K₃SbO₃ (P2₁3) was studied in r2SCAN meta-GGA, where its vibrational contribution to the free energy at 50 K equals 41 meV atom⁻¹, its vibrational contribution to the free energy at 100 K equals 37 meV atom⁻¹, its vibrational contribution to the free energy at 200 K equals 19 meV atom⁻¹, its vibrational contribution to the free energy at 298 K equals -10 meV atom⁻¹, its vibrational contribution to the free energy at 600 K equals -137 meV atom⁻¹ and its vibrational contribution to the free energy at 1000 K equals -364 meV atom⁻¹.

the lanthanum nickel germanide La₃Ni₄Ge₄ (Immm) was studied in r2SCAN meta-GGA, where its vibrational contribution to the free energy at 50 K equals 25 meV atom⁻¹, its vibrational contribution to the free energy at 100 K equals 20 meV atom⁻¹, its vibrational contribution to the free energy at 200 K equals -3 meV atom⁻¹, its vibrational contribution to the free energy at 298 K equals -37 meV atom⁻¹, its vibrational contribution to the free energy at 600 K equals -186 meV atom⁻¹ and its vibrational contribution to the free energy at 1000 K equals -443 meV atom⁻¹.

Within r2SCAN meta-GGA, Y₂GeO₄(CO₃) (P-1) is found to have a vibrational contribution to the free energy at 50 K of 86 meV atom⁻¹, a vibrational contribution to the free energy at 100 K of 84 meV atom⁻¹, a vibrational contribution to the free energy at 200 K of 76 meV atom⁻¹, a vibrational contribution to the free energy at 298 K of 62 meV atom⁻¹, a vibrational contribution to the free energy at 600 K of -17 meV atom⁻¹ and a vibrational contribution to the free energy at 1000 K of -172 meV atom⁻¹.

Within r2SCAN meta-GGA, the magnesium iridium palladium silicide Mg₄IrPdSi₂ (P-6m2) is found to have a vibrational contribution to the free energy at 50 K of 42 meV atom⁻¹, a vibrational contribution to the free energy at 100 K of 39 meV atom⁻¹, a vibrational contribution to the free energy at 200 K of 26 meV atom⁻¹, a vibrational contribution to the free energy at 298 K of 3 meV atom⁻¹, a vibrational contribution to the free energy at 600 K of -110 meV atom⁻¹ and a vibrational contribution to the free energy at 1000 K of -317 meV atom⁻¹.

Within r2SCAN meta-GGA, SrTi2O5 (C2) is found to have a vibrational contribution to the free energy at 50 K of 67 meV atom⁻¹, a vibrational contribution to the free energy at 100 K of 65 meV atom⁻¹, a vibrational contribution to the free energy at 200 K of 55 meV atom⁻¹, a vibrational contribution to the free energy at 298 K of 39 meV atom⁻¹, a vibrational contribution to the free energy at 600 K of -49 meV atom⁻¹ and a vibrational contribution to the free energy at 1000 K of -221 meV atom⁻¹.

KC₃O₅N₄H (P-1) was studied in r2SCAN meta-GGA, where its vibrational contribution to the free energy at 50 K equals 134 meV atom⁻¹, its vibrational contribution to the free energy at 100 K equals 131 meV atom⁻¹, its vibrational contribution to the free energy at 200 K equals 121 meV atom⁻¹, its vibrational contribution to the free energy at 298 K equals 106 meV atom⁻¹, its vibrational contribution to the free energy at 600 K equals 34 meV atom⁻¹ and its vibrational contribution to the free energy at 1000 K equals -106 meV atom⁻¹.

Within r2SCAN+U, Sr3Ni2O5 (Immm) is found to have a vibrational contribution to the free energy at 50 K of 53 meV atom⁻¹, a vibrational contribution to the free energy at 100 K of 51 meV atom⁻¹, a vibrational contribution to the free energy at 200 K of 41 meV atom⁻¹, a vibrational contribution to the free energy at 298 K of 21 meV atom⁻¹, a vibrational contribution to the free energy at 600 K of -77 meV atom⁻¹ and a vibrational contribution to the free energy at 1000 K of -264 meV atom⁻¹.

PtSe (P42/mmc) was studied in r2SCAN meta-GGA, where its vibrational contribution to the free energy at 50 K equals 31 meV atom⁻¹, its vibrational contribution to the free energy at 100 K equals 26 meV atom⁻¹, its vibrational contribution to the free energy at 200 K equals 6 meV atom⁻¹, its vibrational contribution to the free energy at 298 K equals -25 meV atom⁻¹, its vibrational contribution to the free energy at 600 K equals -162 meV atom⁻¹ and its vibrational contribution to the free energy at 1000 K equals -404 meV atom⁻¹.